* MoO2Br adsorbed on the Si-terminated Mo3Si(110) surface: rev-vdW-DF2 Mo-Br bond length of the adsorbed species 2.71 angstrom, d_max(Mo-O) within the adsorbate 2.03 angstrom